CsAlTe<sub>2</sub> (I4/mcm) by r2SCAN+rVV10 -> total magnetic moment per atom 0.00 μ_B/atom